## tetragonal GeO2 in P41212
WC results
formation energy: -1.57 eV/atom
experiment: GeO2 (amorphous): formation enthalpy = -128.3 kcal/mol (298 K, glass)

## Ga4N3As in Amm2, at 1.5 GPa
LDA results
density of states within about 0.2 eV of the Fermi level: 0.082 states/eV per atom